Calculated properties

Calculations on a single Al adatom at a B step (with a triangular microfacet), with Cu in every second site of its edge, of Al(111) with RPBE (remark: the added element's arrangement is assumed) yield an E(step foot) − E(terrace) of -0.563 eV.

Calculations on a lone Rh adatom at a square-microfaceted A step on Au(111) with RPBE (remark: the adatom is metastable, as it's lower once it enters or rearranges the surface) yield an E(step foot) − E(terrace) of -0.875 eV.

Calculations on a single W adatom at an A step (with a square microfacet) of Rh(111) with RPBE (remark: the adatom is metastable, as it's lower once it enters or rearranges the surface) yield an E(step foot) − E(terrace) of -1.163 eV.

With RPBE, we obtain for an adsorbed Ta monomer at a type-B step (triangular microfacet) on Re(0001) an E(step foot) − E(terrace) of -0.882 eV.

Calculations on a lone Zn adatom at a square-microfaceted A step on Co(0001) with r²SCAN+rVV10 yield an E(step foot) − E(terrace) of -0.449 eV.

Calculations on a single Ni adatom at a B step (with a triangular microfacet) of Ru(0001) with RPBE yield an E(step foot) − E(terrace) of -0.458 eV.